First-principles data

According to r2SCAN, Sc3RuZn2 in #123 has a density of electronic states at ε_F of 0.60 per eV per atom.

At the HSE06 level, Pb3O(BO3)F in #57 shows a calculated band gap E_g of 3.15 eV.

According to r2SCAN, scheelite-type NaLaMo2O8 in #82 has an enthalpy of formation of -2.63 eV atom⁻¹.

According to r2SCAN, Yb5Pd2 in #15 has a resistivity–mean free path product along the worst axis of 43.2 ×10⁻¹⁶ Ω m².

At the HSE06 level, SrCaSn2O6 in #26 shows a calculated band gap E_g of 3.82 eV.

At the r2SCAN level, La6Co2Cu in #71 shows a La 5d contribution to N(E_F) in states per eV per La atom of 0.78, a La 4f contribution to N(E_F) in states per eV per La atom of 0.078, a Co 3d contribution to N(E_F) in states per eV per Co atom of 0.42 and a Cu 3d contribution to N(E_F) in states per eV per Cu atom of 0.076.

According to r2SCAN, Ti2PtC in #166 has an imaginary part of the interband dielectric function at 3 eV of 16 and an imaginary part of the interband dielectric function at 5 eV of 13.

According to HSE06, TlCu2InS4 in #82 has a calculated smallest valence-to-conduction band separation at the same k-point of 0.48 eV, a calculated E_g (with SOC) of 0.48 eV and a calculated smallest same-k valence-to-conduction gap with SOC of 0.48 eV.

At the r2SCAN level, NaTiSe2 in #166 shows a main component V_zz of the EFG tensor at Na of -0.33 ×10²¹ V/m², an electric field gradient asymmetry η at the sodium nucleus of 0.00, a magnitude of the Na quadrupole coupling constant of 0.830 MHz, a highest nuclear quadrupole resonance frequency of sodium of 0.415 MHz, a main component V_zz of the EFG tensor at Ti of -0.68 ×10²¹ V/m² and an electric field gradient asymmetry η at the titanium nucleus of 0.00.

At the r2SCAN level, Na3MoN3 in #9 shows a slope of E_g versus pressure of 30.9 meV/GPa, a calculated band-gap deformation potential dE_g/d ln V of -1.78 eV, a calculated V(∂E_g^dir/∂V) of -1.78 eV and a hydrostatic bulk modulus of 57.7 GPa.

At the r2SCAN+rVV10 level, MFM-300(V) (C16H8O10V2) shows a mean V Bader volume of 7.9 Å^3, a mean H Bader volume of 5.8 Å^3, a mean C Bader volume of 9.5 Å^3 and a mean O Bader volume of 15.7 Å^3.

At the r2SCAN level, Ce3AgSiS7 in P63 shows a main component V_zz of the EFG tensor at Ag of 16.0 ×10²¹ V/m², an electric field gradient asymmetry η at the silver nucleus of 0.00, a main component V_zz of the EFG tensor at Si of -0.90 ×10²¹ V/m² and an electric field gradient asymmetry η at the silicon nucleus of 0.00.